First-principles data

[DFT (PBEsol)] hexagonal MoP(11-20) surface, 4.8 Å thick layer: average nearest-neighbour interatomic distance = 2.394 Å, height difference between the highest and lowest nuclei in the film = 3.672 Å, minimum atomic pair distance r_min = 2.333 Å
[DFT (PBEsol)] TiTaC2 (R-3m), (10-10) surface, 3.6 Å film: average nearest-neighbour interatomic distance = 2.053 Å, height difference between the highest and lowest nuclei in the film = 2.311 Å, minimum atomic pair distance r_min = 2.038 Å
[DFT-LDA] α-cristobalite-like CO2 (P41212), (100) surface, 8.0 Å film: average nearest-neighbour interatomic distance = 1.305 Å, height difference between the highest and lowest nuclei in the film = 7.051 Å, minimum atomic pair distance r_min = 1.188 Å
[DFT (PBE)] PdNiGeSi (Pmn21), (100) surface, 5.2 Å film: average nearest-neighbour interatomic distance = 2.333 Å, height difference between the highest and lowest nuclei in the film = 3.518 Å, minimum atomic pair distance r_min = 2.264 Å
[r2SCAN meta-GGA] Ca2Ge (Pnma), (010) surface, 9.6 Å film: average nearest-neighbour interatomic distance = 2.946 Å, height difference between the highest and lowest nuclei in the film = 7.953 Å, minimum atomic pair distance r_min = 2.888 Å
[DFT (PBEsol)] Bi2O2S(101) surface (I4/mmm, No. 139), 7.3 Å thick layer: average nearest-neighbour interatomic distance = 2.294 Å, height difference between the highest and lowest nuclei in the film = 5.748 Å, minimum atomic pair distance r_min = 2.158 Å
[PBE+D3(BJ)] CuO2Sn (P4mm, No. 99), 2D sheet, N = 3 layers: average nearest-neighbour interatomic distance = 2.030 Å, distance between the outermost atomic planes = 9.940 Å, average interlayer distance d = 4.207 Å
[DFT (PBEsol)] theta-Al2O3(100) surface, 11.5 Å thick layer: average nearest-neighbour interatomic distance = 1.791 Å, height difference between the highest and lowest nuclei in the film = 9.612 Å, minimum atomic pair distance r_min = 1.755 Å
[DFT (PBEsol)] PtTe (R-3m), (10-11) surface, 6.8 Å film: average nearest-neighbour interatomic distance = 2.588 Å, height difference between the highest and lowest nuclei in the film = 4.903 Å, minimum atomic pair distance r_min = 2.549 Å
[DFT (PBEsol)] AlGa2P2Sb(11-20) surface (P3m1, No. 156), 8.0 Å thick layer: average nearest-neighbour interatomic distance = 2.388 Å, height difference between the highest and lowest nuclei in the film = 7.230 Å, minimum atomic pair distance r_min = 2.325 Å
[PBE+D3(BJ)] NbS4W (Cm, No. 8), 2D sheet, 1L: average nearest-neighbour interatomic distance = 2.422 Å, distance between the outermost atomic planes = 3.154 Å, cell length a = 3.245 Å, b = 5.628 Å
[r²SCAN+D3(BJ)] 3R-MoS2 (R3m), sheet, 2 layers: average nearest-neighbour interatomic distance = 2.401 Å, distance between the outermost atomic planes = 9.282 Å, average interlayer distance d = 6.173 Å
[DFT (PBEsol)] B2 AlNi(110) surface (Pm-3m, No. 221), 4.0 Å thick layer: average nearest-neighbour interatomic distance = 2.450 Å, height difference between the highest and lowest nuclei in the film = 2.140 Å, minimum atomic pair distance r_min = 2.450 Å
[DFT (PBEsol)] cuprostibite (Cu2Sb), (100) facet, 4.0 Å thick layer: average nearest-neighbour interatomic distance = 2.503 Å, height difference between the highest and lowest nuclei in the film = 2.978 Å, minimum atomic pair distance r_min = 2.422 Å
[DFT (PBE)] Al3As2Sb(11-20) surface (P3m1, No. 156), 4.2 Å thick layer: average nearest-neighbour interatomic distance = 2.461 Å, height difference between the highest and lowest nuclei in the film = 2.997 Å, minimum atomic pair distance r_min = 2.417 Å
[r2SCAN meta-GGA] NaYbS2 (R-3m), (11-20) surface, 3.9 Å film: average nearest-neighbour interatomic distance = 2.577 Å, height difference between the highest and lowest nuclei in the film = 2.171 Å, minimum atomic pair distance r_min = 2.513 Å
[r2SCAN meta-GGA] HfO4W(010) surface (Cmmm, No. 65), 6.9 Å thick layer: average nearest-neighbour interatomic distance = 1.956 Å, height difference between the highest and lowest nuclei in the film = 6.214 Å, minimum atomic pair distance r_min = 1.869 Å
[DFT (PBEsol)] HfN(10-10) surface (P63/mmc, No. 194), 8.1 Å thick layer: average nearest-neighbour interatomic distance = 2.195 Å, height difference between the highest and lowest nuclei in the film = 6.775 Å, minimum atomic pair distance r_min = 2.161 Å
[DFT (PBEsol)] TiNbSi4 (Amm2), (010) surface, 3.5 Å film: average nearest-neighbour interatomic distance = 2.462 Å, height difference between the highest and lowest nuclei in the film = 3.164 Å, minimum atomic pair distance r_min = 2.365 Å
[DFT (PBEsol)] PdTe2(111) surface (Pa-3, No. 205), 11.4 Å thick layer: average nearest-neighbour interatomic distance = 2.657 Å, height difference between the highest and lowest nuclei in the film = 10.00 Å, minimum atomic pair distance r_min = 2.626 Å
[DFT-LDA] Au2Ca2Pb(100) surface (P4/mbm, No. 127), 3.9 Å thick layer: average nearest-neighbour interatomic distance = 2.890 Å, height difference between the highest and lowest nuclei in the film = 2.238 Å, minimum atomic pair distance r_min = 2.863 Å
[DFT (PBE)] As2NiO6(11-20) surface (P-31m, No. 162), 4.9 Å thick layer: average nearest-neighbour interatomic distance = 1.805 Å, height difference between the highest and lowest nuclei in the film = 4.223 Å, minimum atomic pair distance r_min = 1.721 Å
[DFT (PBE)] L12 Pd3Sn (Pm-3m), (111) surface, 4.7 Å film: average nearest-neighbour interatomic distance = 2.798 Å, height difference between the highest and lowest nuclei in the film = 2.328 Å, minimum atomic pair distance r_min = 2.792 Å
[DFT (PBE)] O4VW(100) surface (Cmmm, No. 65), 13.3 Å thick layer: average nearest-neighbour interatomic distance = 1.903 Å, height difference between the highest and lowest nuclei in the film = 12.79 Å, minimum atomic pair distance r_min = 1.766 Å